We ran r2SCAN on an O atom (neighbours Zn at 1.97 Å (which has 4 O), In at 2.15 Å (6 O), In at 2.17 Å (6 O); H at 2.26 Å; 2.26 Å from the defect) at interstitial H (charge 0; as H on metal; nearest metals Zn at 1.7 Å, In at 2.5 Å, Zn at 3.1 Å, In at 3.1 Å and In at 3.3 Å) in amorphous phase of In-Ga-Zn-O with 5:1:6 cation stoichiometry (remark: a learned potential made the glass; the structure isn't a minimum in HSE06; this form is never the stable one in HSE06) and found that its Fermi contact coupling A_iso of ¹⁷O is -52.0 MHz, its smallest-magnitude ¹⁷O A-tensor principal component is -12.0 MHz, its intermediate-magnitude principal value of the ¹⁷O hyperfine tensor is -13.0 MHz and its ¹⁷O hyperfine principal value (largest in magnitude) is -129 MHz.